Relaxed structures from a DFT study of these cases:
- tetraisopropoxohafnium adsorbed on bare Co(0001)
- the reaction Hf(OiPr)4 → Hf(OiPr)3* + OiPr* (Hf(OiPr)4 = tetraisopropoxohafnium) on bare Co(0001)
- the reaction Hf(OiPr)4 → C12H27HfO4* + H* (by C-H scission; Hf(OiPr)4 = tetraisopropoxohafnium) on bare Co(0001)

They can include metastable forms and reference structures, such as a clean host or a free molecule. Learned potentials proposed many of the starting structures, and made any amorphous part.

A slab (C12Co112H28HfO4, net moment 200.5 μB), relaxed in r2SCAN+rVV10 with the first 56 atoms held:
157
Lattice="13.0347 0 0 -6.5174 11.2884 0 0 0 27.5" pbc="T T F"
Co 3.724 0.538 6
Co 10.242 0.538 6
Co -0.466 1.344 6
Co 6.052 1.344 6
Co 1.862 2.15 6
Co 8.38 2.15 6
Co 4.19 2.956 6
Co 10.707 2.956 6
Co 0 3.763 6
Co 6.517 3.763 6
Co 2.328 4.569 6
Co 8.845 4.569 6
Co -1.862 5.375 6
Co 4.655 5.375 6
Co 0.466 6.182 6
Co 6.983 6.182 6
Co -3.724 6.988 6
Co 2.793 6.988 6
Co -1.397 7.794 6
Co 5.121 7.794 6
Co 0.931 8.601 6
Co 7.448 8.601 6
Co -3.259 9.407 6
Co 3.259 9.407 6
Co -0.931 10.213 6
Co 5.586 10.213 6
Co -5.121 11.02 6
Co 1.397 11.02 6
Co 5.121 0.269 8.001
Co 11.638 0.269 8.001
Co 0.931 1.075 8.001
Co 7.448 1.075 8.001
Co 3.259 1.881 8.001
Co 9.776 1.881 8.001
Co -0.931 2.688 8.001
Co 5.586 2.688 8.001
Co 1.397 3.494 8.001
Co 7.914 3.494 8.001
Co 3.724 4.3 8.001
Co 10.242 4.3 8.001
Co -0.466 5.107 8.001
Co 6.052 5.107 8.001
Co 1.862 5.913 8.001
Co 8.38 5.913 8.001
Co -2.328 6.719 8.001
Co 4.19 6.719 8.001
Co 0 7.526 8.001
Co 6.517 7.526 8.001
Co -4.19 8.332 8.001
Co 2.328 8.332 8.001
Co -1.862 9.138 8.001
Co 4.655 9.138 8.001
Co 0.466 9.945 8.001
Co 6.983 9.945 8.001
Co -3.724 10.751 8.001
Co 2.793 10.751 8.001
Co 3.746 0.576 10.018
Co -0.001 3.755 10.05
Co -1.869 5.375 10.048
Co -5.166 11.034 10.018
Co 10.241 0.539 10.057
Co -0.457 1.345 10.086
Co 6.064 1.344 10.06
Co 1.867 2.129 10.147
Co 8.38 2.149 10.071
Co 4.177 2.951 10.085
Co 10.706 2.952 10.063
Co 6.513 3.762 10.06
Co 2.327 4.564 10.05
Co 8.842 4.565 10.058
Co 4.652 5.374 10.062
Co 0.462 6.181 10.052
Co 6.975 6.177 10.061
Co -3.739 6.992 10.087
Co 2.794 6.989 10.061
Co -1.396 7.804 10.088
Co 5.121 7.795 10.059
Co 0.933 8.6 10.058
Co 7.462 8.6 10.068
Co -3.248 9.366 10.067
Co 3.257 9.408 10.066
Co -0.948 10.203 10.067
Co 5.573 10.205 10.057
Co 1.393 11.019 10.059
Co -3.737 10.78 11.798
Co 5.104 0.265 11.977
Co 11.641 0.277 11.983
Co 7.44 1.07 11.99
Co 9.778 1.873 11.995
Co -0.939 2.682 11.985
Co 5.573 2.691 11.983
Co 7.909 3.489 11.99
Co 1.378 3.551 11.976
Co 3.729 4.305 11.982
Co 10.229 4.291 11.983
Co -0.469 5.111 11.968
Co 6.045 5.102 11.992
Co 1.867 5.931 11.973
Co 8.363 5.906 11.981
Co -2.323 6.685 11.962
Co 4.19 6.73 11.987
Co 0.009 7.532 11.979
Co 6.53 7.535 11.98
Co 2.329 8.343 11.99
Co 4.662 9.142 11.987
Co 0.446 9.945 11.978
Co 6.994 9.952 11.976
Co 2.788 10.753 11.985
Co -4.178 8.344 12.138
Co -1.885 9.138 12.138
Co 0.945 1.044 12.171
Co 3.265 1.849 12.168
O 2.097 1.504 13.878
O -3.043 8.782 13.899
H 1.418 3.453 14.019
H -2.376 6.837 14.067
Hf -3.727 10.772 14.36
H 6.765 0.029 14.575
H 5.796 8.802 14.6
C 1.711 2.63 14.711
C -2.66 7.666 14.751
H -0.308 1.915 14.902
H 3.74 3.326 14.869
H 8.35 6.973 14.918
H -0.633 8.36 14.914
O 4.275 0.044 15.423
O -5.241 10.304 15.426
C 0.499 2.284 15.541
C 2.888 3.116 15.521
C -3.84 7.206 15.571
C -1.444 8.028 15.568
C 6.676 0.046 15.666
C 5.892 8.844 15.689
H 5.363 1.726 15.755
H 5.918 10.974 15.816
H 2.621 4.037 16.044
H 6.463 7.975 16.018
H 0.241 10.311 16.034
H 7.511 0.628 16.063
C 5.358 0.676 16.078
H 0.146 3.174 16.065
H -3.573 6.304 16.127
H -1.102 7.154 16.128
H 4.89 8.785 16.12
C 6.567 10.137 16.109
H 0.747 1.519 16.28
H 3.18 2.367 16.259
H -4.146 7.981 16.277
H -1.676 8.83 16.272
C 5.141 0.611 17.581
C 6.818 10.193 17.607
H 4.191 1.07 17.861
H 7.466 9.367 17.908
H -1.389 10.858 17.91
H -5.729 11.129 17.886
H 5.945 1.129 18.107
H 5.879 10.114 18.158

A slab (C12Co112H28HfO4, net moment 200.3 μB), relaxed in r2SCAN+rVV10 with the first 56 atoms held:
157
Lattice="13.0347 0 0 -6.5174 11.2884 0 0 0 27.5" pbc="T T F"
Co 3.724 0.538 6
Co 10.242 0.538 6
Co -0.466 1.344 6
Co 6.052 1.344 6
Co 1.862 2.15 6
Co 8.38 2.15 6
Co 4.19 2.956 6
Co 10.707 2.956 6
Co 0 3.763 6
Co 6.517 3.763 6
Co 2.328 4.569 6
Co 8.845 4.569 6
Co -1.862 5.375 6
Co 4.655 5.375 6
Co 0.466 6.182 6
Co 6.983 6.182 6
Co -3.724 6.988 6
Co 2.793 6.988 6
Co -1.397 7.794 6
Co 5.121 7.794 6
Co 0.931 8.601 6
Co 7.448 8.601 6
Co -3.259 9.407 6
Co 3.259 9.407 6
Co -0.931 10.213 6
Co 5.586 10.213 6
Co -5.121 11.02 6
Co 1.397 11.02 6
Co 5.121 0.269 8.001
Co 11.638 0.269 8.001
Co 0.931 1.075 8.001
Co 7.448 1.075 8.001
Co 3.259 1.881 8.001
Co 9.776 1.881 8.001
Co -0.931 2.688 8.001
Co 5.586 2.688 8.001
Co 1.397 3.494 8.001
Co 7.914 3.494 8.001
Co 3.724 4.3 8.001
Co 10.242 4.3 8.001
Co -0.466 5.107 8.001
Co 6.052 5.107 8.001
Co 1.862 5.913 8.001
Co 8.38 5.913 8.001
Co -2.328 6.719 8.001
Co 4.19 6.719 8.001
Co 0 7.526 8.001
Co 6.517 7.526 8.001
Co -4.19 8.332 8.001
Co 2.328 8.332 8.001
Co -1.862 9.138 8.001
Co 4.655 9.138 8.001
Co 0.466 9.945 8.001
Co 6.983 9.945 8.001
Co -3.724 10.751 8.001
Co 2.793 10.751 8.001
Co 10.706 2.952 10.05
Co -0.003 3.762 10.047
Co 8.842 4.569 10.05
Co 7.478 8.562 10.022
Co 5.533 10.239 10.021
Co 3.721 0.521 10.094
Co 10.248 0.54 10.089
Co -0.468 1.325 10.13
Co 6.053 1.344 10.062
Co 1.846 2.149 10.066
Co 8.381 2.149 10.059
Co 4.186 2.953 10.05
Co 6.514 3.758 10.062
Co 2.326 4.572 10.06
Co -1.868 5.377 10.051
Co 4.649 5.373 10.062
Co 0.465 6.184 10.059
Co 6.975 6.163 10.058
Co -3.73 7.001 10.096
Co 2.79 6.988 10.063
Co -1.399 7.797 10.05
Co 5.119 7.795 10.051
Co 0.927 8.601 10.063
Co -3.289 9.411 10.123
Co 3.241 9.399 10.058
Co -0.937 10.213 10.06
Co -5.087 11.041 10.063
Co 1.398 11.022 10.055
Co 6.934 9.891 11.8
Co 5.143 0.275 11.986
Co 7.467 1.075 11.985
Co 3.247 1.906 11.965
Co 9.78 1.874 11.988
Co -0.954 2.748 11.973
Co 5.588 2.692 11.98
Co 1.396 3.508 11.969
Co 7.909 3.488 11.983
Co 3.72 4.301 11.987
Co 10.233 4.306 11.971
Co -0.464 5.124 11.972
Co 6.04 5.104 11.988
Co 1.86 5.924 11.992
Co 8.371 5.887 11.976
Co -2.315 6.725 11.972
Co 4.182 6.717 11.985
Co 0.008 7.531 11.984
Co 6.485 7.519 11.97
Co 2.329 8.338 11.991
Co -1.857 9.133 11.977
Co 4.652 9.141 11.985
Co 0.475 9.946 11.982
Co 2.805 10.76 11.985
Co 0.918 1.053 12.081
Co 11.672 0.235 12.19
Co -4.217 8.315 12.157
Co -3.71 10.78 12.153
O -0.095 0.677 13.851
H -0.598 2.672 14.052
H 8.513 6.157 14.062
H 5.103 0.71 14.205
O -4.65 8.202 14.201
Hf -5.69 9.98 14.243
O -3.895 10.917 14.315
H -2.284 7.121 14.584
C -0.412 1.797 14.716
H 10.539 1.274 14.821
C 8.614 6.948 14.841
H -2.284 9.749 14.819
H 3.749 8.784 14.858
H 1.668 2.29 14.969
C 4.683 0.527 15.203
C -2.796 10.648 15.196
H 6.57 6.659 15.419
C -3.004 6.876 15.373
H 4.176 1.442 15.518
C 11.362 1.52 15.498
C 0.779 2.131 15.584
H -2.786 5.865 15.725
O 6.146 9.559 15.691
H 3.523 10.284 15.767
H 5.524 0.331 15.872
C 7.558 6.664 15.884
C 3.763 9.223 15.86
H 11.082 2.402 16.077
H 11.521 0.684 16.178
H 0.582 3.038 16.159
H -2.862 7.575 16.2
H 0.976 1.315 16.286
H 7.733 5.685 16.333
H 2.984 8.74 16.454
C 5.123 9.019 16.505
H 5.302 7.939 16.582
H -4.062 9.567 16.599
C -3.326 10.376 16.597
H 7.574 7.421 16.672
H -3.794 11.274 17.006
H -2.511 10.084 17.262
C 5.218 9.612 17.902
H 5.022 10.685 17.885
H 6.215 9.45 18.317
H 4.488 9.143 18.564

A slab (C12Co112H28HfO4, net moment 200.3 μB), relaxed in r2SCAN+rVV10 with the first 56 atoms held:
157
Lattice="13.0347 0 0 -6.5174 11.2884 0 0 0 27.5" pbc="T T F"
Co 3.724 0.538 6
Co 10.242 0.538 6
Co -0.466 1.344 6
Co 6.052 1.344 6
Co 1.862 2.15 6
Co 8.38 2.15 6
Co 4.19 2.956 6
Co 10.707 2.956 6
Co 0 3.763 6
Co 6.517 3.763 6
Co 2.328 4.569 6
Co 8.845 4.569 6
Co -1.862 5.375 6
Co 4.655 5.375 6
Co 0.466 6.182 6
Co 6.983 6.182 6
Co -3.724 6.988 6
Co 2.793 6.988 6
Co -1.397 7.794 6
Co 5.121 7.794 6
Co 0.931 8.601 6
Co 7.448 8.601 6
Co -3.259 9.407 6
Co 3.259 9.407 6
Co -0.931 10.213 6
Co 5.586 10.213 6
Co -5.121 11.02 6
Co 1.397 11.02 6
Co 5.121 0.269 8.001
Co 11.638 0.269 8.001
Co 0.931 1.075 8.001
Co 7.448 1.075 8.001
Co 3.259 1.881 8.001
Co 9.776 1.881 8.001
Co -0.931 2.688 8.001
Co 5.586 2.688 8.001
Co 1.397 3.494 8.001
Co 7.914 3.494 8.001
Co 3.724 4.3 8.001
Co 10.242 4.3 8.001
Co -0.466 5.107 8.001
Co 6.052 5.107 8.001
Co 1.862 5.913 8.001
Co 8.38 5.913 8.001
Co -2.328 6.719 8.001
Co 4.19 6.719 8.001
Co 0 7.526 8.001
Co 6.517 7.526 8.001
Co -4.19 8.332 8.001
Co 2.328 8.332 8.001
Co -1.862 9.138 8.001
Co 4.655 9.138 8.001
Co 0.466 9.945 8.001
Co 6.983 9.945 8.001
Co -3.724 10.751 8.001
Co 2.793 10.751 8.001
Co 10.239 0.54 10.05
Co 1.855 2.149 10.048
Co 8.375 2.146 10.05
Co 4.186 2.964 10.048
Co -1.863 5.371 10.049
Co 0.461 6.184 10.047
Co -3.733 6.981 10.049
Co 2.789 6.982 10.049
Co 3.264 9.404 10.045
Co -5.121 11.018 10.048
Co 3.739 0.535 10.085
Co -0.469 1.345 10.058
Co 6.037 1.327 10.08
Co 10.706 2.954 10.06
Co -0.006 3.761 10.058
Co 6.519 3.763 10.052
Co 2.321 4.569 10.058
Co 8.842 4.563 10.059
Co 4.654 5.376 10.058
Co 6.979 6.18 10.059
Co -1.408 7.81 10.088
Co 5.12 7.791 10.058
Co 0.922 8.62 10.076
Co 7.443 8.602 10.052
Co -3.241 9.401 10.077
Co 5.587 10.214 10.059
Co 1.383 11.003 10.088
Co -0.933 10.212 10.191
Co 2.358 8.304 11.949
Co 11.652 0.273 11.983
Co 0.921 1.075 11.977
Co 7.453 1.094 11.963
Co 3.221 1.92 11.953
Co 9.779 1.883 11.982
Co -0.933 2.687 11.992
Co 5.59 2.725 11.956
Co 1.379 3.505 11.98
Co 7.917 3.494 11.986
Co 3.718 4.319 11.976
Co 10.237 4.282 11.982
Co -0.467 5.101 11.978
Co 6.049 5.113 11.988
Co 1.859 5.909 11.984
Co 8.364 5.9 11.978
Co -2.348 6.673 11.956
Co 4.194 6.716 11.987
Co 0.016 7.514 11.958
Co 6.509 7.521 11.989
Co -4.228 8.317 11.955
Co 4.671 9.132 11.975
Co 6.979 9.947 11.986
Co -3.748 10.74 11.957
Co 2.842 10.755 11.953
Co 5.081 0.332 12.144
Co -1.896 9.08 12.151
Co 0.534 9.947 12.152
H 3.311 2.11 13.994
H -2.647 6.72 14.029
H 3.002 10.222 14.072
O 4.796 0.711 14.269
O -2.06 8.674 14.277
O 0.968 10.056 14.255
Hf -0.939 10.241 14.721
C 3.848 1.622 14.838
H 5.297 3.205 14.923
H -0.343 6.738 14.882
C -2.387 7.408 14.862
C 2.254 10.138 14.886
H 2.328 0.111 15.032
H 2.455 7.994 14.963
H 8.611 0.98 15.139
H -4.448 7.955 15.111
C 4.587 2.707 15.588
C -1.183 6.836 15.579
C 2.523 8.852 15.637
C 8.85 0.097 15.739
C 2.82 0.868 15.653
C -3.625 7.567 15.717
H 2.051 1.55 16.02
H 3.885 3.457 15.96
H -1.409 5.843 15.972
H 9.861 0.218 16.134
H 9.107 6.604 16.133
H 3.526 8.866 16.069
H 5.133 2.282 16.433
H -0.882 7.482 16.409
H 1.794 8.726 16.443
H 3.29 0.378 16.51
H -3.433 8.263 16.537
H 8.154 0.031 16.578
O -0.879 10.232 16.636
H 6.616 0.977 18.017
C -0.669 10.242 18.033
H 0.313 9.783 18.221
H 4.891 0.849 18.401
H -1.736 8.386 18.363
C 5.868 0.384 18.546
H -2.726 9.845 18.532
C -1.74 9.415 18.724
H 6.104 0.403 19.611
H -1.574 9.401 19.802

A slab (C12Co112H28HfO4, net moment 200.5 μB), relaxed in r2SCAN+rVV10 with the first 56 atoms held:
157
Lattice="13.0347 0 0 -6.5174 11.2884 0 0 0 27.5" pbc="T T F"
Co 3.724 0.538 6
Co 10.242 0.538 6
Co -0.466 1.344 6
Co 6.052 1.344 6
Co 1.862 2.15 6
Co 8.38 2.15 6
Co 4.19 2.956 6
Co 10.707 2.956 6
Co 0 3.763 6
Co 6.517 3.763 6
Co 2.328 4.569 6
Co 8.845 4.569 6
Co -1.862 5.375 6
Co 4.655 5.375 6
Co 0.466 6.182 6
Co 6.983 6.182 6
Co -3.724 6.988 6
Co 2.793 6.988 6
Co -1.397 7.794 6
Co 5.121 7.794 6
Co 0.931 8.601 6
Co 7.448 8.601 6
Co -3.259 9.407 6
Co 3.259 9.407 6
Co -0.931 10.213 6
Co 5.586 10.213 6
Co -5.121 11.02 6
Co 1.397 11.02 6
Co 5.121 0.269 8.001
Co 11.638 0.269 8.001
Co 0.931 1.075 8.001
Co 7.448 1.075 8.001
Co 3.259 1.881 8.001
Co 9.776 1.881 8.001
Co -0.931 2.688 8.001
Co 5.586 2.688 8.001
Co 1.397 3.494 8.001
Co 7.914 3.494 8.001
Co 3.724 4.3 8.001
Co 10.242 4.3 8.001
Co -0.466 5.107 8.001
Co 6.052 5.107 8.001
Co 1.862 5.913 8.001
Co 8.38 5.913 8.001
Co -2.328 6.719 8.001
Co 4.19 6.719 8.001
Co 0 7.526 8.001
Co 6.517 7.526 8.001
Co -4.19 8.332 8.001
Co 2.328 8.332 8.001
Co -1.862 9.138 8.001
Co 4.655 9.138 8.001
Co 0.466 9.945 8.001
Co 6.983 9.945 8.001
Co -3.724 10.751 8.001
Co 2.793 10.751 8.001
Co 2.317 4.558 10.045
Co 2.831 6.96 10.021
Co 0.877 8.581 10.017
Co 3.262 9.454 10.03
Co -0.94 10.228 10.045
Co 5.602 10.213 10.047
Co 3.723 0.54 10.069
Co 10.225 0.52 10.117
Co -0.471 1.338 10.056
Co 6.054 1.343 10.061
Co 1.86 2.145 10.063
Co 8.377 2.15 10.055
Co 10.703 2.948 10.053
Co 4.189 2.956 10.057
Co -0.004 3.766 10.057
Co 6.511 3.763 10.059
Co 8.842 4.567 10.06
Co -1.864 5.371 10.057
Co 4.651 5.389 10.099
Co 0.452 6.211 10.101
Co 6.984 6.178 10.057
Co -3.719 6.986 10.06
Co -1.384 7.79 10.104
Co 5.103 7.774 10.081
Co 7.449 8.596 10.056
Co -3.257 9.403 10.056
Co -5.115 11.018 10.064
Co 1.419 11.011 10.079
Co 2.297 8.338 11.803
Co 1.864 5.9 11.943
Co 4.662 9.139 11.939
Co 5.128 0.263 11.99
Co 11.643 0.272 11.99
Co 0.937 1.075 11.984
Co 7.448 1.066 11.978
Co 3.26 1.877 11.993
Co 9.763 1.877 11.987
Co -0.937 2.68 11.973
Co 5.582 2.692 11.991
Co 1.397 3.49 11.979
Co 7.908 3.491 11.98
Co 3.726 4.29 11.975
Co 10.231 4.299 11.975
Co -0.476 5.094 11.987
Co 6.047 5.11 11.987
Co 8.374 5.912 11.984
Co -2.322 6.72 11.99
Co 6.527 7.527 11.973
Co -4.181 8.331 11.985
Co -1.862 9.133 11.98
Co 0.459 9.943 11.952
Co 6.985 9.938 11.981
Co -3.723 10.75 11.989
Co 4.143 6.755 12.192
Co 0.057 7.542 12.294
Co 2.789 10.687 12.282
H 11.432 0.829 14.33
H -0.793 5.037 14.277
O 3.922 6.977 14.252
O 0.512 7.457 14.301
O 2.877 10.276 14.309
Hf 2.395 8.284 14.403
H 9.046 1.719 14.472
H 5.494 5.704 14.49
H -2.232 7.105 14.476
H 6.247 7.972 15.022
H 0.766 4.951 15.129
C 4.863 6.333 15.136
C 11.251 0.238 15.241
C -0.255 5.336 15.191
H 5.351 10.628 15.197
C -0.269 6.842 15.344
H 7.832 0.82 15.392
C 8.885 1.11 15.37
C -1.67 7.416 15.365
H -1.647 8.508 15.379
C 3.265 11.179 15.363
H 3.533 4.698 15.547
C 5.729 7.388 15.789
H -0.766 4.856 16.029
H 11.573 0.847 16.089
C 4.115 5.438 16.101
H 9.099 1.734 16.241
H -2.21 7.059 16.245
H 0.232 7.1 16.282
O 2.312 8.344 16.334
H 3.114 10.621 16.293
H 6.481 6.926 16.433
H 5.118 8.063 16.393
H 4.817 4.906 16.747
H 3.439 6.026 16.726
H 0.023 9.288 17.242
H 1.277 10.471 17.636
C 1.952 8.421 17.697
C 0.881 9.485 17.888
H 1.535 7.445 17.989
H 3.642 9.635 18.276
H 3.92 7.893 18.421
C 3.181 8.684 18.552
H 0.537 9.505 18.924
H 2.907 8.728 19.608

A slab (C12Co112H28HfO4, net moment 200.3 μB), relaxed in r2SCAN+rVV10 with the first 56 atoms held:
157
Lattice="13.0347 0 0 -6.5174 11.2884 0 0 0 27.5" pbc="T T F"
Co 3.724 0.538 6
Co 10.242 0.538 6
Co -0.466 1.344 6
Co 6.052 1.344 6
Co 1.862 2.15 6
Co 8.38 2.15 6
Co 4.19 2.956 6
Co 10.707 2.956 6
Co 0 3.763 6
Co 6.517 3.763 6
Co 2.328 4.569 6
Co 8.845 4.569 6
Co -1.862 5.375 6
Co 4.655 5.375 6
Co 0.466 6.182 6
Co 6.983 6.182 6
Co -3.724 6.988 6
Co 2.793 6.988 6
Co -1.397 7.794 6
Co 5.121 7.794 6
Co 0.931 8.601 6
Co 7.448 8.601 6
Co -3.259 9.407 6
Co 3.259 9.407 6
Co -0.931 10.213 6
Co 5.586 10.213 6
Co -5.121 11.02 6
Co 1.397 11.02 6
Co 5.121 0.269 8.001
Co 11.638 0.269 8.001
Co 0.931 1.075 8.001
Co 7.448 1.075 8.001
Co 3.259 1.881 8.001
Co 9.776 1.881 8.001
Co -0.931 2.688 8.001
Co 5.586 2.688 8.001
Co 1.397 3.494 8.001
Co 7.914 3.494 8.001
Co 3.724 4.3 8.001
Co 10.242 4.3 8.001
Co -0.466 5.107 8.001
Co 6.052 5.107 8.001
Co 1.862 5.913 8.001
Co 8.38 5.913 8.001
Co -2.328 6.719 8.001
Co 4.19 6.719 8.001
Co 0 7.526 8.001
Co 6.517 7.526 8.001
Co -4.19 8.332 8.001
Co 2.328 8.332 8.001
Co -1.862 9.138 8.001
Co 4.655 9.138 8.001
Co 0.466 9.945 8.001
Co 6.983 9.945 8.001
Co -3.724 10.751 8.001
Co 2.793 10.751 8.001
Co -1.398 7.793 10.047
Co -0.937 10.212 10.049
Co 5.535 10.203 10.023
Co -5.076 11.048 10.022
Co 3.719 0.526 10.09
Co 10.228 0.549 10.06
Co -0.467 1.341 10.052
Co 6.047 1.339 10.058
Co 1.86 2.165 10.058
Co 8.375 2.151 10.062
Co 4.188 2.95 10.055
Co 10.705 2.959 10.062
Co -0.001 3.761 10.063
Co 6.514 3.758 10.061
Co 2.327 4.568 10.063
Co 8.841 4.57 10.051
Co -1.862 5.371 10.059
Co 4.655 5.376 10.061
Co 0.465 6.177 10.059
Co 6.967 6.189 10.094
Co -3.72 6.998 10.066
Co 2.794 6.986 10.051
Co 5.137 7.815 10.125
Co 0.933 8.6 10.052
Co 7.446 8.557 10.063
Co -3.278 9.414 10.128
Co 3.271 9.401 10.098
Co 1.396 11.018 10.05
Co 6.959 10.011 11.803
Co 5.111 0.266 11.988
Co 11.648 0.298 11.973
Co 0.932 1.074 11.985
Co 7.443 1.08 11.982
Co 3.258 1.865 11.984
Co 9.777 1.89 11.988
Co -0.932 2.692 11.985
Co 5.574 2.668 11.984
Co 1.398 3.487 11.991
Co 7.915 3.487 11.978
Co 3.718 4.288 11.981
Co 10.242 4.301 11.986
Co -0.458 5.1 11.991
Co 6.044 5.081 11.986
Co 1.861 5.9 11.984
Co 8.405 5.908 11.966
Co -2.318 6.71 11.969
Co 4.18 6.715 11.977
Co 0.012 7.512 11.972
Co 2.324 8.315 11.974
Co -1.802 9.125 11.971
Co 0.473 9.946 11.969
Co 2.773 10.77 11.977
Co -4.205 8.35 12.081
Co 6.532 7.497 12.151
Co 4.652 9.169 12.161
Co -3.771 10.734 12.191
O -4.022 9.412 13.85
H -2.063 8.789 14.06
H 2.954 10.547 14.089
H 6.391 4.905 14.184
O 4.775 9.604 14.205
Hf 6.835 9.602 14.25
O 6.738 7.58 14.322
H 2.632 8.115 14.546
C -2.895 9.124 14.718
H -2.235 11.173 14.735
H 4.9 6.809 14.809
H 0.98 2.039 14.915
C 3.579 10.031 14.854
H -3.587 7.114 15.065
C 6.425 5.345 15.191
C 5.932 6.775 15.192
C 2.793 8.837 15.355
C -2.458 10.371 15.446
H 10.892 0.631 15.494
H 7.461 5.292 15.535
C -3.239 7.975 15.639
H 2.458 1.473 15.7
H 1.814 9.156 15.719
O -5.955 10.825 15.718
H 5.798 4.72 15.831
C 1.427 1.781 15.879
C 3.88 11.05 15.931
H -1.556 10.166 16.028
H -3.246 10.707 16.119
H -2.36 7.682 16.217
H 3.322 8.333 16.166
H -4.025 8.276 16.339
H 9.469 0.09 16.402
H 1.437 2.679 16.501
C 0.628 0.676 16.552
C 5.97 7.354 16.598
H 5.659 8.403 16.61
H -0.398 1.038 16.695
H 4.53 10.623 16.699
H 6.981 7.287 17.008
H 5.297 6.802 17.257
H -4.302 11.242 17.84
C 1.178 0.284 17.914
H -5.929 10.76 18.341
H 1.14 1.135 18.597

A slab (C12Co112H28HfO4, net moment 200.2 μB), relaxed in r2SCAN+rVV10 with the first 56 atoms held:
157
Lattice="13.0347 0 0 -6.5174 11.2884 0 0 0 27.5" pbc="T T F"
Co 3.724 0.538 6
Co 10.242 0.538 6
Co -0.466 1.344 6
Co 6.052 1.344 6
Co 1.862 2.15 6
Co 8.38 2.15 6
Co 4.19 2.956 6
Co 10.707 2.956 6
Co 0 3.763 6
Co 6.517 3.763 6
Co 2.328 4.569 6
Co 8.845 4.569 6
Co -1.862 5.375 6
Co 4.655 5.375 6
Co 0.466 6.182 6
Co 6.983 6.182 6
Co -3.724 6.988 6
Co 2.793 6.988 6
Co -1.397 7.794 6
Co 5.121 7.794 6
Co 0.931 8.601 6
Co 7.448 8.601 6
Co -3.259 9.407 6
Co 3.259 9.407 6
Co -0.931 10.213 6
Co 5.586 10.213 6
Co -5.121 11.02 6
Co 1.397 11.02 6
Co 5.121 0.269 8.001
Co 11.638 0.269 8.001
Co 0.931 1.075 8.001
Co 7.448 1.075 8.001
Co 3.259 1.881 8.001
Co 9.776 1.881 8.001
Co -0.931 2.688 8.001
Co 5.586 2.688 8.001
Co 1.397 3.494 8.001
Co 7.914 3.494 8.001
Co 3.724 4.3 8.001
Co 10.242 4.3 8.001
Co -0.466 5.107 8.001
Co 6.052 5.107 8.001
Co 1.862 5.913 8.001
Co 8.38 5.913 8.001
Co -2.328 6.719 8.001
Co 4.19 6.719 8.001
Co 0 7.526 8.001
Co 6.517 7.526 8.001
Co -4.19 8.332 8.001
Co 2.328 8.332 8.001
Co -1.862 9.138 8.001
Co 4.655 9.138 8.001
Co 0.466 9.945 8.001
Co 6.983 9.945 8.001
Co -3.724 10.751 8.001
Co 2.793 10.751 8.001
Co 5.564 10.212 10.037
Co -5.117 11.029 10.041
Co 3.726 0.535 10.062
Co 10.24 0.538 10.071
Co -0.467 1.339 10.067
Co 6.058 1.342 10.077
Co 8.376 2.15 10.073
Co 1.86 2.151 10.067
Co 10.701 2.949 10.07
Co 4.189 2.953 10.062
Co -0.003 3.759 10.059
Co 6.515 3.76 10.064
Co 2.324 4.566 10.067
Co 8.842 4.569 10.054
Co -1.867 5.372 10.058
Co 4.648 5.374 10.063
Co 0.464 6.178 10.064
Co 6.973 6.176 10.054
Co -3.73 7.006 10.097
Co 2.789 6.989 10.062
Co -1.398 7.79 10.059
Co 5.117 7.798 10.059
Co 0.93 8.6 10.063
Co 7.471 8.589 10.073
Co -3.276 9.396 10.086
Co 3.252 9.412 10.077
Co -0.932 10.212 10.055
Co 1.396 11.019 10.072
Co 6.957 9.96 11.931
Co 5.116 0.267 11.985
Co 11.66 0.255 11.992
Co 0.931 1.065 12.004
Co 7.442 1.076 12.032
Co 3.26 1.886 11.986
Co 9.78 1.883 12.024
Co -0.935 2.686 11.978
Co 5.586 2.685 11.99
Co 1.395 3.488 11.993
Co 7.907 3.501 11.991
Co 3.718 4.3 11.989
Co 10.239 4.292 11.983
Co -0.461 5.094 11.987
Co 6.04 5.106 11.983
Co 1.86 5.91 11.991
Co 8.367 5.898 11.965
Co -2.31 6.707 11.983
Co 4.18 6.722 11.986
Co 0.008 7.521 11.983
Co 6.5 7.53 11.981
Co 2.334 8.335 11.991
Co -1.855 9.149 11.965
Co 4.668 9.139 12
Co 0.463 9.934 11.988
Co 2.795 10.743 12.029
Co -3.74 10.759 11.985
Co -4.202 8.32 12.172
H 8.848 0.811 13.014
H -2.563 6.982 14.133
O -4.182 8.238 14.183
Hf 7.382 9.626 14.482
H 4.164 0.903 14.729
H 10.556 2.302 14.738
H 5.382 6.153 14.655
H 3.762 10.031 14.819
O 12.493 0.082 14.883
C -3.151 7.541 14.892
H -1.827 9.24 14.854
H 1.805 1.546 15.156
C 11.406 0.477 15.315
H 8.635 5.831 15.255
O -4.479 10.825 15.435
H -0.902 2.474 15.537
O 6.178 8.52 15.489
H 9.324 0.038 15.607
C 11.193 1.926 15.556
C -2.217 8.516 15.576
C 3.769 10.818 15.577
C 3.816 1.103 15.747
C 5.454 6.24 15.744
C 2.321 0.858 15.845
C 9.258 6.526 15.823
H 4.254 8 15.877
H 4.056 2.141 15.989
H -1.374 7.977 16.012
H 6.431 5.868 16.056
H 4.679 5.61 16.186
C 5.268 7.687 16.167
H -2.999 5.958 16.339
H 4.358 0.445 16.432
H -2.74 9.068 16.359
H 10.642 2.095 16.483
H 3.947 10.34 16.547
H 8.635 7.028 16.569
H 0.719 0.887 17.293
C 1.793 1.076 17.253
H 1.978 2.101 17.582
C 5.436 7.869 17.667
H 2.289 0.393 17.948
H 5.322 8.919 17.947
H 6.433 7.545 17.974
H 4.697 7.28 18.214
